| Formula | System | Method | Remark | Initial-state Ga 1s core-level binding energy shift relative to the Ga average in the defect-free film [eV] | Initial-state ΔBE(Ga 1s) vs. the same atom without the defect [eV] |
|---|---|---|---|---|---|
| amorphous Ga-Zn oxide (Ga:Zn = 5:1) | Ga atom (bonded to 5 O; 3.66 Å from the defect) at an O vacancy holding one H (charge -1; as H on metal; the missing O was bonded to 3 Ga; nearest metals Ga at 1.5 Å, Ga at 1.5 Å, Ga at 1.8 Å, Ga at 3.3 Å and Ga at 3.5 Å) | r2SCAN | not checked against measurements; a learned potential made the glass; metals trap two of the electrons; without the cell's charged background, about 0.2 eV higher per unit of positive charge; with the core hole its sign may differ | 0.08 | -0.03 |
| amorphous Ga-Zn mixed oxide with a molar Ga-to-Zn ratio of 1:5 | Ga atom (bonded to 4 O; 2.40 Å from the defect) at interstitial H (charge -1; as a hydroxyl; nearest metals Zn at 2.3 Å, Zn at 2.3 Å, Ga at 2.4 Å, Zn at 2.4 Å and Zn at 2.6 Å) | r2SCAN | not checked against measurements; a learned potential made the glass; it may ionize in a larger cell; metals trap two of the electrons, and in HSE06 such forms are almost never as stable as charge +1; without the cell's charged background, about 0.2 eV higher per unit of positive charge; with the core hole its sign may differ | 0.12 | 0.04 |